crystal; space group; system; theory; remark; result
O-site F in amorphous In-Ga mixed oxide ([In]:[Ga] = 1:5); -; at an O site with original Ga–O bond lengths of 1.85, 1.90 and 1.91 Å; HSE; "a learned potential made the glass; not checked against measurements; one site in one model"; Fermi level, counted upwards from the conduction band minimum, at which the ion takes two electrons and parts into a neutral O vacancy and a distant ion (charge +1) 0.26 eV
hydroxylated m-HfO₂(-111) with 2.3 terminal and 2.3 bridging OH groups per nm²; -; reaction O-H* + Sb(NMe2)3 → O-Sb(NMe2)2* + HNMe2 (first ligand exchange), 1.31 nm² surface cell; transition-state theory on HSE06-D3(BJ)//r2SCAN+rVV10; "r2SCAN+rVV10 missed its lab check on barriers; the barrier may be largely the molecule's release from another site"; "log10 of the rate constant of crossing the barrier in s⁻¹ (from the adsorbed state, 100 °C) 8.5; log10 of the rate constant of crossing the barrier in s⁻¹ (from the adsorbed state, 200 °C) 9.4; log10 of the rate constant of crossing the barrier in s⁻¹ (from the adsorbed state, 300 °C) 10.0; log10 of the rate constant of crossing the barrier in s⁻¹ (from the adsorbed state, 400 °C) 10.4"
the gas-phase ligand exchange Pt(CH2CHCH2)2 + GeH4 → PtH(CH2CHCH2) + GeH3CH2CHCH2; -; -; ωB97X-D3(BJ); -; "transition-state entropy at 298 K and 1 bar (relative to the separated reactants, singlet path, step 2 of 2) -147.7 J/(mol K); zero-point contribution to the transition-state enthalpy (relative to the separated reactants, singlet path, step 2 of 2) 8.0 kJ/mol"
4H-SiC; -; H in an interstitial position paired with O in an interstitial position, net magnetization 1 μB (q = 0), 0 μB (q = -1), metastable geometry for q = -1; r²SCAN; "one charge is never the lowest (negative U); one charge would lose its carrier to a band"; "mass-weighted displacement ΔQ between the charge states (0/-1) 2.12 amu^½ Å; largest displacement of an atom between the charge states (0/-1) 0.31 Å"
O-site F in amorphous In-Zn mixed oxide ([In]:[Zn] = 2:1); -; at the oxygen site with four indium nearest neighbours at 2.10, 2.18, 2.26 and 2.26 Å prior to defect formation; HSE06 (relaxed in HSE06); "a learned potential made the glass; not checked against measurements; one site in one model"; Fermi level, counted upwards from the conduction band minimum, at which the ion takes two electrons and parts into a neutral O vacancy and a distant ion (charge +1) 0.78 eV
porous OSG (SiCOH) with CH3/Si = 2/3 (Si₂₇C₁₈O₄₅H₅₄ cell); -; reaction Si-CH3 + H2S → Si-SH + CH4 of one molecule with one Si-CH3 bond, 3 typical bonds, averaged; rev-vdW-DF2 on r2SCAN+rVV10 geometries; "barely checked against measurements; the glass is a bond-switching model; probably about 0.2 eV too low, to judge by coupled cluster on molecules"; "transition-state energy (relative to the free gas and the empty glass) 2.19 eV; activation barrier (from the molecule's lowest state beside the bond) 2.52 eV"
TiBr₄* → TiBr₃* + Br* on the Al-terminated Al₃Ti(110) surface with 3.6 CH₃CH(CH₂)CH₃/nm² preadsorbed; -; surface cell area 1.4 nm²; RPBE//rev-vdW-DF2; the layer rearranges into a higher form than its reference, and a lower one may exist; energy of the transition state relative to the gas-phase reactant 3.43 eV
Ru(0001) (clean); -; "band of the in-plane vibration of H bonded to three Ru (the lower in wavenumber of 2 such; one mode per cell) at the reacting site before the step SiH3* → SiH2* + H* (earlier: SiH4 dissociates at its bond to H), cell area 1.0 nm²"; GGA-PBEsol; "not checked against measurements; other bonds also changed, which the equation doesn't show"; infrared intensity (per cell, field normal to the surface) 0.0 km/mol
zinc-blende GaP; F-43m; Re on Ga's site, net spin 1 μB at charge +1 and 0 μB at charge 0; DD-r2SCAN; such values missed their lab check; "vertical emission energy if radiative (electron capture at charge +1) 1.84 eV; vertical photoionization energy (electron release from charge 0) 2.02 eV; vertical emission energy if radiative (hole capture at charge 0) 0.33 eV; vertical photoionization energy (hole release from charge +1) 0.51 eV"
amorphous In-Ga-Zn oxide (In:Ga:Zn = 4:2:3); -; "In atom (neighbours O at 2.07, 2.08, 2.08, 2.23 and 2.38 Å; nearest metal In at 2.97 Å; 6.09 Å from the defect) at an O vacancy holding one H (charge 0; as H on metal; the missing O was bonded to 2 In and 1 Zn; nearest metals Zn at 1.8 Å, In at 1.8 Å, In at 3.3 Å, Ga at 3.5 Å and In at 3.5 Å)"; r²SCAN; "not checked against measurements; a learned potential made the glass; it may ionize in a larger cell; this method's Ga and In couplings were 30 to 70% too small in two measured radicals; the isotropic part lacks core polarization; this form is never the stable one in HSE06"; "isotropic ¹¹⁵In hyperfine coupling 85.1 MHz; principal ¹¹⁵In hyperfine value (smallest in size) 83.0 MHz; principal ¹¹⁵In hyperfine value (middle in size) 84.1 MHz; principal ¹¹⁵In hyperfine value (largest in size) 88.2 MHz"
the reaction CH3CH(CH3)OH* → CH3CH(CH3)O* + H* on Rh(111) precovered with 1.9 (MeCp) per nm²; -; 1.57 nm² cell; r2SCAN+rVV10//rev-vdW-DF2; "the same calculation in rev-vdW-DF2 missed its lab check on clean surfaces' barriers; the slab's lower magnetic state isn't used"; activation barrier from the adsorbed reactant 0.63 eV
diamond-cubic Ge; Fd-3m; substitutional Co, at the measured lattice, charge 0, spin 1/2, about C3v symmetry, nucleus: Ge with 1 Co at 2.35 Å and 3 Ge at 2.45 Å, 2.35 Å from the atom with the most spin; r2SCAN on HSE06 geometries; may be spin-contaminated; net spin on the atom (in its Voronoi cell) 0.033 electrons
aqueous conversion of [Pb(C2H7NO)(OH)]⁺ (distorted trigonal pyramidal, singlet, ligand bound by 1 alcohol OH and 1 amine N, protonated at coordinated alcohol O) to [Pb(C2H6NO)(H2O)]⁺ (trigonal pyramidal, singlet, ligand bound by 1 alcohol O and 1 amine N); -; "balanced by liquid water; ligand, in any protonation state: ethanolamine"; ωB97M-V/SMD//B3LYP-D4 with no outer waters; not checked against measurements; standard Gibbs energy change at 25 °C -1.8 kJ/mol
the gas-phase protolysis Si(CH3)(N(CH3)2)(OCH3)2 + CH3OH → Si(N(CH3)2)(OCH3)3 + CH4; -; -; ωB97M-V//ωB97X-D3(BJ); -; "reaction enthalpy at 298 K -116.3 kJ/mol; Gibbs energy of reaction at 100 °C and 1 bar -104.7 kJ/mol; Gibbs energy of reaction at 200 °C and 1 bar -101.1 kJ/mol; Gibbs energy of reaction at 300 °C and 1 bar -97.3 kJ/mol; Gibbs energy of reaction at 400 °C and 1 bar -93.4 kJ/mol"
(101)-oriented alpha-cristobalite SiO₂ with a silanol number of 4.9 OH/nm2 (all single silanols); -; "reaction O-SiCl3* + H2O2 → O-SiCl2(OOH)* + HCl (co-reactant's ligand exchange; following O-H* + SiCl4 → O-SiCl3* + HCl; the grafted Si is bonded to one O of the surface), 1.63 nm² supercell"; transition-state theory on HSE06-D3(BJ)//r2SCAN+rVV10 with a CCSD(T) cluster correction; r2SCAN+rVV10 missed its lab check on barriers; "log10 of the rate of crossing the barrier in s⁻¹ (from the gas at 1 Torr, per free site, 100 °C) -6.4; log10 of the rate of crossing the barrier in s⁻¹ (from the gas at 1 Torr, per free site, 200 °C) -5.1; log10 of the rate of crossing the barrier in s⁻¹ (from the gas at 1 Torr, per free site, 300 °C) -4.3; log10 of the rate of crossing the barrier in s⁻¹ (from the gas at 1 Torr, per free site, 400 °C) -3.7; log10 of the rate constant of crossing the barrier in s⁻¹ (from the adsorbed state, 100 °C) -2.7; log10 of the rate constant of crossing the barrier in s⁻¹ (from the adsorbed state, 200 °C) 0.1"
•As≡Ga3 dangling bond with an added H, near the interface of HfO₂ on GaAs(110); -; 1.1 Å into the GaAs from interface 2, lower (110) face of GaAs against HfO₂; HSE; one site in one model; net spin moment (charge state 0) 0.00 μB